First-principles data

crystal, system, theory, remark, result
amorphous oxide of In and Ga in the atomic ratio 3:1, "O atom (bonded to 2 In and 2 Ga; 2.63 Å from the defect) at interstitial H (charge -1; as a hydroxyl; nearest metals In at 2.6 Å, In at 2.6 Å, In at 2.7 Å, Ga at 2.8 Å and Ga at 2.9 Å)", DFT (r2SCAN), "such values missed their lab check; a learned potential made the glass; it may ionize in a larger cell; metals trap two of the electrons, and in HSE06 such forms are almost never as stable as charge +1", C_Q (e²qQ/h) of ¹⁷O -2.74 MHz; electric field gradient asymmetry parameter 0.84
single Hf atom on freestanding GaS monolayer with one S vacancy in the top S layer, adatom binding site reached from the lower side, r2SCAN+rVV10, -, atoms-in-molecules (AIM) charge on Hf 1.30 e; Hirshfeld-partitioned spin magnetization on Hf 1.58 μB; total spin moment of the cell 2 μB; shortest Hf–S interatomic distance 2.39 Å
single gas-phase pair of neutral Mn and Ni atoms, "lowest electronic state found, relative to the separated-atom limit", scalar-relativistic MP2, not checked against measurements, interatomic potential at 0.25 Å 7582.4 eV; interatomic potential at 0.3 Å 4889.6 eV; interatomic potential at 0.35 Å 3329.1 eV; interatomic potential at 0.4 Å 2364.0 eV; interatomic potential at 0.45 Å 1635.9 eV; interatomic potential at 0.6 Å 582.8 eV
Mo(CH2CHCHCH)/Mo(110), -, RPBE//rev-vdW-DF2, the same calculation in rev-vdW-DF2 missed its lab check, "E_form (ref. Mo(s), CH4(g), H2(g)) 4.90 eV"
amorphous indium gallium zinc oxide with an atomic ratio of In:Ga:Zn = 1:4:1, "O atom (bonded to 2 Ga and 2 Zn; 2.92 Å from the defect) at interstitial H (charge +1; as a hydroxyl; nearest metals Ga at 2.3 Å, Zn at 2.5 Å, Ga at 2.5 Å, Ga at 2.5 Å and Zn at 2.8 Å)", HSE06 on r2SCAN geometries, such values missed their lab check; a learned potential made the glass, C_Q (e²qQ/h) of ¹⁷O -2.99 MHz
"OH⁻ formation from gaseous S(OH)2 by electron-induced ion-pair dissociation, leaving S(OH)⁺", -, r2SCAN-D4//ωB97X-D3(BJ), not checked against measurements, reaction threshold energy from thermochemistry at 0 K 10.73 eV
polar orthorhombic ZrO2 with both Si substitution (3.12% of cation sites) and uncompensated O-site vacancies (1.56% of O sites), "zero pressure, one Zr31SiO63 SQS", r2SCAN+rVV10, -, "average volume per cation 33.59 Å³; average polar distortion amplitude per anion, measured from the fluorite positions 0.275 Å"
L10 TiGa, "single-crystalline, (100) top surface, in-plane current with I ⟂ [010], specularity parameter p = 0 at all surfaces", r2SCAN + a Boltzmann size-effect model, not checked against measurements; its bulk resistivity comes from a calculation that missed its lab check, 295 K resistivity of a 5 nm-thick film 38.6 micro-ohm cm; 295 K resistivity of a 10 nm-thick film 31.7 micro-ohm cm; 295 K resistivity of a 20 nm-thick film 28.0 micro-ohm cm
Co substituting for Al at the (101)[010] symmetric tilt grain boundary in θ-CuAl2, number of solute atoms per unit GB area = 1.08 nm⁻², LDA + Landauer transport, the same calculation in r2SCAN missed its lab check on pure metals' clean boundaries; a lower structure of the clean boundary exists; what a magnetic solute adds depends strongly on the functional; the functionals differ on the solute's moment; may not be converged; its magnetic state is unsure, RA of the spin-up channel alone 1.34 fΩ m²; AR_↓ 1.34 fΩ m²
O-decorated interface (2.8 O/nm²) between two (110)-oriented C11b WSi2 crystals, "written bottom/top, parallel close-packed rows", r2SCAN + Landauer transport, "this method missed its lab check on sharp joins of pure metals; an idealized interface; sensitive to the cell, as the crystal has few channels; a lower structure may exist", RA 12.9 fΩ m²; average reflection probability R 63.0 %; ballistic Landauer conductance per unit area 0.04870 ×10¹⁵ S/m²
hydroxyl-covered α-Al2O3(0001) surface bearing 15.3 bridging OH groups nm⁻², "reaction O-AlMe2* + O3 → O-AlMe(OOOMe)* (oxidant's insertion; following O-H* + AlMe3 → O-AlMe2* + CH4; the grafted Al is bonded to one O and one OH of the surface), 1.37 nm² surface cell", HSE06-D3(BJ)//r2SCAN+rVV10, not checked against measurements; its electronic state is in doubt; the surface has already gained unpaired spins, "energy of adsorption before reaction, with negative values for bound states -1.31 eV"
dissociative electron capture by gaseous AlCl3(PH3) to form atomic chlorine and AlCl2(PH3)⁻ (a loose cluster of fragments), -, r2SCAN-D4//ωB97X-D3(BJ), not checked against measurements, reaction threshold energy from thermochemistry at 0 K 3.43 eV
Cl on Se's site beside a vacancy of Se across the layer in free-standing monolayer 2H-WSe2, -, rev-vdW-DF2, "a lower bound, as the guest's own compounds aren't counted; not checked against measurements", formation energy at q = 0 under tungsten-rich conditions with Cl2 gas as the chlorine source 1.62 eV; formation energy at q = 0 under selenium-rich conditions with Cl2 gas as the chlorine source 3.10 eV
gaseous [Y(OEt)3]2, -, PBE0-D3(BJ), -, "μ 0.03 D; E_HOMO -6.99 eV; calculated frontier orbital energy gap 6.40 eV; ZPE correction to the electronic energy 1099.4 kJ mol⁻¹; S°_298 848 J/(mol K); strongest infrared absorption peak, harmonic wavenumber 1200 cm⁻¹"
amorphous MgSiO3, "reaction Si-O + HF → Si-F + H-O of one molecule with one Si-O bond, at one 1.7 Å bond picked as typical, with the attacked Si bonded to 4 O, and the leaving O to 2 Si and 1 Mg at angles of 110° and 111° to the bond, in the product", r2SCAN+rVV10, a learned potential made the glass; other bonds change too; the search may have missed a lower form, Bader charge on Si at the site of attack 3.21 e; q_Bader(leaving O) -1.49 e; q_Bader(F of the molecule) -0.91 e; q_Bader(transferred H) 0.65 e
"cerium-doped HfO2 in the polar Pca2_1 phase, Ce on 6.25% of cation sites", "(001) film, equibiaxial strain +2%, one SQS realization, cell contents Hf30Ce2O64", HSE06 on r2SCAN+rVV10 geometries, not checked against measurements, calculated bandgap (counting any defect levels) 3.87 eV